bare Ru(0001), C atom (bonded to H, 2 C and Zr, and to Ru of the surface) of intact adsorbed ZrCp(NMe2)3, coverage 0.99 per nm² by r²SCAN ΔSCF on r²SCAN+rVV10 geometries (remark: its lab check passed, but had no case like this; partly dissociated, with a bond stretched by over 18%) -> C 1s BE (vs. EF, one-point calibration to experiment) 284.45 eV
pristine (-111) facet of m-HfO2, C atom (bonded to 3 H and Pt, and to Hf of the surface) of intact adsorbed Pt(MeCp)Me3, 0.76 nm⁻² coverage by PBEsol ΔSCF on r²SCAN+rVV10 geometries (remark: its lab check passed, but had no case like this) -> C 1s core ionization energy (relative to the vacuum level of the surface with no adsorbate, calibrated using one experimental peak) 289.48 eV
hydroxylated (0001) surface of α-Al2O3 with a bridging OH density of 15.3 nm⁻², C atom (in a molecule with no bond to the surface; bonded to N and 2 C; C-N 1.37 Å, C-C 1.40 to 1.41 Å) of intact adsorbed benzotriazole, 0.73 nm⁻² coverage by PBEsol ΔSCF on r²SCAN+rVV10 geometries (remark: its lab check passed, but had no case like this) -> C 1s core ionization energy (relative to the vacuum level of the surface with no adsorbate, calibrated using one experimental peak) 290.13 eV
hydroxylated monoclinic ZrO2(-111), with 4.5 bridging OH per nm², C atom (bonded to 2 F and C, and to O of the surface) of intact adsorbed hexafluorobutadiene, coverage 0.75 per nm² by PBEsol ΔSCF on r²SCAN+rVV10 geometries (remark: its lab check passed, but had no case like this) -> C 1s core ionization energy (relative to the vacuum level of the surface with no adsorbate, calibrated using one experimental peak) 295.34 eV